amorphous HfO₂ with a surface OH density of 6.7 nm⁻², N atom (in C8H24N4Ta; bonded to 2 C and Ta, and to Hf of the surface) of the adsorbed product of the step O-H* + Ta(NMe2)5 → O-Ta(NMe2)4* + HNMe2, coverage 0.84 × 10¹⁴ cm⁻²
functional: HSE06 ΔSCF on r²SCAN+rVV10 geometries
remark: not checked against measurements; one small patch, and a learned potential made the glass; the product may have lower forms
core-level N 1s binding-energy shift (relative to N bonded to 2 C and Ta in gaseous Ta(NMe2)5, a mean over 5 such atoms): 0.04 eV

alpha-cristobalite SiO₂ (101) surface carrying 4.9 × 10¹⁴ single silanols/cm², loss peak (mostly the antisymmetric deformation of CH3 bonded to Si; the higher in wavenumber of 2 such) in the infrared difference spectrum (after less before, reacting groups only, field normal to the surface, 20 cm-1 line width) of the step O-SiMe3* + ZnEt2 → O-ZnEt* + SiMe3Et (earlier: SiMe3(NMe2) binds at O-H and loses NMe2 as HNMe2), 1.6 nm² surface cell
functional: r²SCAN+rVV10
remark: such values missed their lab check in r2SCAN+rVV10; the product may have lower forms
harmonic wavenumber: 1467 cm-1